Calculated properties

In₀.₂₅Al₀.₇₅N/GaN interface, coherently strained to (101̄0)-oriented GaN
functional: HSE06+SOC
calculated bandgap of the second layer: 3.22 eV

GaN/In0.25Al0.6875Ga0.0625N on GaN(0001)
functional: HSE06+SOC
calculated bandgap of the second layer: 3.50 eV

InAs₀.₅Sb₀.₅/InSb interface, coherently strained to (001)-oriented InAs₀.₅Sb₀.₅
functional: HSE06+SOC
calculated bandgap of the second layer: 0.117 eV